Computed values

aqueous conversion of [PbF(H2O)3]⁺ (distorted seesaw, singlet) to [PbF(H2O)4]⁺ (square pyramidal, singlet), balanced by liquid water by ωB97M-V/SMD//B3LYP-D4 with no outer waters (remark: not checked against measurements) → standard Gibbs free energy change at 25 °C 9.6 kJ mol⁻¹
LiS6Ti3 in P-3m1, r2SCAN structure by LAK + Boltzmann transport with a constant relaxation time (remark: the same calculation in r2SCAN missed its lab check on Hall coefficients for a constant mean free path; without dispersion, so weakly bound layers or chains may lie too far apart; so anisotropic that a polycrystal's value can lie far from the mean; numerically unsure, as it hardly conducts in one direction) → 295 K ordinary Hall coeff. (low field, B along a, − for electrons, + for holes) -12.5 ×10⁻¹⁰ m³/C, low-field ordinary Hall coeff. (295 K, B ∥ c, n-type negative) -5.74 ×10⁻¹⁰ m³/C, direction-averaged ordinary low-field Hall coefficient R_H at 295 K (negative for electrons) -10.3 ×10⁻¹⁰ m³/C
gaseous ZrCpF2⁻, singlet, anion of: (cyclopentadienyl)difluorozirconium by B2GP-PLYP-D3(BJ)//ωB97X-D3(BJ) → singlet–triplet electronic energy gap (E_T − E_S) 0.34 eV
single Ga_Al defect in the first atomic layer of RuAl(110) (Al/Ru termination) by rev-vdW-DF2 (remark: this method missed its lab check on pure metals) → ΔE for host + GaH3(g) → host with Ga in place of one Al + 3/2 H2(g) + Al(s) -1.22 eV, energy of the impurity at this site relative to the same kind of site 4.2 Å deep (negative means more stable here) -0.43 eV
a-InGaZnO (In:Ga:Zn = 4:2:3), O atom (bonded to 3 In and 1 Ga; 3.70 Å from the defect) at an O vacancy (charge 0; the missing O was bonded to 2 In and 2 Zn; nearest metals In at 2.1 Å, Zn at 2.1 Å, Zn at 2.6 Å, In at 3.2 Å and In at 3.5 Å) by DFT-r2SCAN (remark: not checked against measurements; a learned potential made the glass; it may ionize in a larger cell; includes a lasting rearrangement of the glass; with the core hole its sign may differ) → ΔE_B(O 1s, initial state) with respect to the pristine-film O average 0.27 eV, change in the atom's initial-state O 1s binding energy on introducing the defect 0.08 eV
(100)-oriented Al3V surface in I4/mmm, axes: 3.8 × 3.8 × 8.3 Å by RPBE//rev-vdW-DF2 (remark: not checked against measurements) → surface formation energy 1.75 J m-2
decomposition of adsorbed Rh(acac)3 to adsorbed Rh(acac)2 and adsorbed acetylacetonate on the rhodium (111) surface precovered with 7.6 hydrogen atoms per square nanometer, 1.57 nm² cell, acac: acetylacetonate by optB88-vdW//rev-vdW-DF2 (remark: the same calculation in rev-vdW-DF2 missed its lab check on clean surfaces' barriers; any barrier to entering the layer is left out; no saddle, and the path may rise further) → maximum energy along the proposed reaction path, relative to the gas-phase reactant -1.09 eV
hydroxylated monoclinic HfO2(-111), with 2.3 terminal OH and 2.3 bridging OH per nm², surface O atom (bonded to 3 Hf, and to Zr of the adsorbate; 1.5 Å below the adsorbate-free surface's top heavy atom) beside the adsorbed product of the step O-H* + ZrCl4 → O-ZrCl3* + HCl, coverage 0.76 per nm² by r2SCAN on r2SCAN+rVV10 geometries (remark: the product may have lower forms) → Bader atomic charge q(O) in the electronic ground state -1.33 e, Bader charge of O with the core hole (hole charge included) -0.82 e
gas-phase reaction WCl5(OMe2) → WCl5 + Me2O by PBE0-D3(BJ) (remark: this method missed its lab check; spin-orbit coupling is treated only roughly) → bond strength as the dissociation enthalpy at T = 298 K 69.1 kJ mol⁻¹, reaction entropy ΔS_r (298 K, 1 bar) 153 J/(mol K)
low-density a-InGaZnO4 (ρ = 4.75 g/cm³), 12 O atoms (those within 4 Å of the defect) at an O vacancy holding one H (charge -1; as H on metal; the missing O was bonded to 1 Ga and 3 Zn; nearest metals Ga at 1.7 Å, Zn at 1.8 Å, Zn at 2.1 Å, Ga at 3.7 Å and In at 3.7 Å) by DFT-r2SCAN (remark: not checked against measurements; a learned potential made the glass; it may ionize in a larger cell; metals trap two of the electrons, and in HSE06 such forms are almost never as stable as charge +1; without the cell's charged background, about 0.2 eV higher per unit of positive charge) → mean initial-state O 1s core-level shift (CLS) in binding energy vs. the same atoms without the defect 0.00 eV
amorphous Si3N4 surface with 4.3 NH2 nm⁻² and 4.3 NH nm⁻², tricarbonyl(trimethylenemethane)ruthenium adsorbed on a full inhibitor layer of butyltrihydroxysilane (bound by Si(nBu)(OH)3 + NH2* → SiC4H11O3* + NH3; 3.4 per nm²), 1.16 nm² cell by transition-state theory on ωB97M-V//r2SCAN+rVV10 (remark: not checked against measurements; one patch of a glass that a learned potential made; the slab has a lower form; with estimated vibrations) → log10 k_des (k_des in s⁻¹) for desorption of the intact molecule at 150 °C 11.5, log10 k_des (k_des in s⁻¹) for desorption of the intact molecule at 250 °C 12.7
transition state in the aqueous oxidation of the Ge-H bond of Ge(GeH3)2(OH)-H (a cluster model of germanium) by HO2⁻, 3 further explicit waters, etchant at 1 mol/L, one-step oxidation; at this point: Ge-O forms, H-O forms, Ge-H breaks, O-O breaks and 2 H transfers by B3LYP-D4/C-PCM → r(Ge–H_leaving) 1.673 angstrom, magnitude of the imaginary vibrational frequency 792 cm^-1, d(Ge–O) of the forming bond 2.841 angstrom, forming bond–leaving group bond angle 14 degrees
bare Ru(0001), O atom (bonded to 2 H, and to Ru of the surface) of intact adsorbed H2O, coverage 0.99 per nm² by RPBE ΔSCF on r2SCAN+rVV10 geometries (remark: not checked against measurements) → shift in O 1s core ionisation energy (binding energy plus adsorbate-free surface work function) relative to oxygen attached to 2 H in H2O gas -1.89 eV
amorphous In-Ga-Zn oxide (In:Ga:Zn = 2:1:2), O atom (bonded to 3 In and 1 Ga; 3.74 Å from the defect) at an O vacancy (charge +2; the missing O was bonded to 2 In and 1 Zn; nearest metals In at 2.3 Å, In at 2.4 Å, Zn at 2.8 Å, In at 2.8 Å and In at 3.1 Å) by LAK on r2SCAN geometries (remark: such values missed their lab check; a learned potential made the glass) → ¹⁷O C_Q -2.28 MHz
acetone adsorbed on bare monoclinic WO3(001), coverage 0.92 per nm², intact by r2SCAN+rVV10 → distortion energy of the surface on adsorption 0.24 eV, adsorbate contribution to the deformation energy 0.07 eV, adsorbate-surface interaction energy E_int at the adsorbed geometry -1.71 eV, E_ads,nl (nonlocal dispersion part of the adsorption energy) -0.34 eV
MnP-type NiSi in Pnma, V_{Ni}-mediated Zr_{Ni} diffusion, path: the lowest for long-range travel along one line by DFT-PBEsol (remark: a rival form or path lies close; not checked against measurements) → ΔP_min, lowest principal value of the transition-state elastic dipole tensor less the orientational average of the ground-state one (P > 0 for expansion) -2.5 eV, intermediate principal value of the saddle-point elastic dipole tensor relative to the orientation-averaged ground state (positive = expansive) 3.1 eV, ΔP_max, largest principal elastic dipole of the transition state after subtracting the orientation-averaged ground-state dipole (positive for dilatation of the crystal) 21.8 eV